When a neutral interstitial O atom (O(i)) in Sc2S in P4/nmm, #129 (24-atom simulation cell) is calculated with r²SCAN+D3(BJ), the DOS near EF (about ±0.4 eV) is 0.712 states/eV per atom.
When Ca3ScCu4 in P4/mmm, #123 is calculated with SevenNet-0 (machine-learned potential), the atomic volume is 20.9 Å^3/atom.
When substitutional Pb on the Si site (Pb(Si)) (site 1 of 2) in 4H-silicon carbide (on 1 of 36 sublattice sites) is calculated with SOGGA (remark: doubtful: it includes the strain energy of another functional's geometry), the substitutional energy is 4.86 eV.
We ran HSE on a neutral As monovacancy (V(As)) (site 4 of 6) in B8PAs6Sb in Cm, #8 (32 atoms per supercell, pure elements as reference) (remark: doubtful: it includes the strain energy of another functional's geometry) and found that its ΔEf is 6.33 eV.
When ordered Hf2Sn0.5Ge0.5 in P4/mcc, #124 is calculated with SevenNet-0 (machine-learned potential), the atomic volume is 21.1 Å^3/atom.
We ran BEEF-vdW on the (100) surface of ScHfIr2 in I4/mmm (6.6 Å film) and found that its DOS near EF (about ±0.2 eV) is 0.613 states/eV per atom.
We ran r²SCAN on a neutral Al monovacancy (V(Al)) (site 2 of 4) in TiTaPt2Al4 in Pmm2, #25 (32-atom simulation cell) and found that its DOS near EF (about ±0.4 eV) is 0.628 states/eV per atom.
We ran HSEsol on a (100)-oriented film of CaPdAuGa2 (~8 Å thick, indexed on the ordered crystal's axes, outermost Au replaced by Cd) and found that its WF is 3.98 eV.
We ran rVV10 on InGeS3 in C2/m, #12 and found that its lowest zone-center optical phonon frequency (negative if imaginary) is 29.97 1/cm.
We ran r²SCAN+SOC on substitutional Si on the Al site (Si(Al)) (12-fold site) in Ti2Co3Al3 in P4mm, #99 (on 1 of 12 sublattice sites) and found that its DOS near EF (about ±0.4 eV) is 0.574 states/eV per atom.
When a neutral Pd vacancy (next to 4 Cu, 2 Hf and 6 Pd) in HfPd5Cu2 in C2/m (32-atom cell, from the pure elements) is calculated with optB88-vdW (remark: doubtful: it includes the strain energy of another functional's geometry), the ΔEf is 1.64 eV.
We ran HSE06+D3 on an atomically thin sheet of YSI in Pmmn, #59 (number of layers: 2) and found that its IP is 7.27 eV.